Simulation summary

ωB97M-V//ωB97X-D3(BJ) predicts that the gas-phase dissociation Mo(EtCp)(CO)2(NO)⁻ → Mo(EtCp)(CO)2⁻ + NO (remark: not checked against measurements) has a fragmentation energy at 0 K of 2.46 eV. ωB97M-V//ωB97X-D3(BJ) gives the gas-phase dissociation GeMe3⁻ → GeMe2 + CH3⁻ (remark: not checked against measurements; a structure keeps a stray imaginary mode) a fragmentation energy at 0 K of 3.17 eV. ωB97M-V//ωB97X-D3(BJ) predicts that the gas-phase dissociation HfCl4(NHMe2)⁺ (in loosely held pieces) → HfCl4⁺ + HNMe2 (remark: not checked against measurements) has a fragmentation energy at 0 K of 3.60 eV. ωB97M-V//ωB97X-D3(BJ) predicts that the gas-phase dissociation PO(OMe)⁺ → P(OMe) + O⁺ (remark: not checked against measurements; unsure, as CCSD(T) disagrees) has a fragmentation energy at 0 K of 10.51 eV.